Calculated properties

- Ba6Te2S3Se [C2, No. 5]: r²SCAN+D4 hole conductivity effective mass (directional harmonic mean) 0.584 m_0
- Mg2SSe [P-4m2, No. 115], biaxially strained by +0.5% in the (100) plane: PBEsol cell volume per atom 24.4 Å³ per atom
- Sr2TiSnO6 [I4/m, No. 87]: HSE06 ΔHf -2.77 eV atom⁻¹
- N2S3O2 [C2/c], at 4 GPa: LDA computed band gap 1.12 eV
- Mg2CdTe3 [Cmc21, No. 36]: HSE06 computed band gap 2.71 eV
- Rb2Cd2F4BrCl [I4mm]: PBEsol cell length a 5.960 angstrom, cell length c 13.14 angstrom, calculated density 4.177 g/cm³, avg. NN distance rNN 2.392 angstrom, shortest F nearest-neighbour distance 2.225 angstrom, distance from fluorine to the furthest atom in its first coordination sphere 2.233 angstrom
- In2NP [P3m1], at 1 GPa: r2SCAN volumetric change -1.095 %
- NbIr2 [Cmcm, No. 63]: vdW-DF-C09 (remark: doubtful: it includes the strain energy of another functional's geometry) ΔHf -0.48 eV atom⁻¹
- CoSnF6 [R-3, No. 148]: LDA (remark: doubtful: it relaxed to a cell whose proportions differ from the given one's by over 8%) magnetic moment per atom 0.38 μ_B/atom
- TiVSi2C4 [Pm, No. 6]: r2SCAN calculated density 3.736 g/cm³, avg. NN distance rNN 1.911 angstrom, cell length a 4.448 angstrom, unit cell dimension b 3.137 angstrom, cell length c 6.468 angstrom, lattice parameter β (conventional cell) 90.22 °
- MgSb2 [Immm, No. 71]: HSE06 electronic DOS in a window of about ±0.2 eV centered on the Fermi energy 0.274 states/eV per atom
- V3Zn6Al2Ga [C2/m, No. 12], (001)-plane biaxial strain: -2.25%, cell clamped out of plane: r2SCAN computed band gap 0.00 eV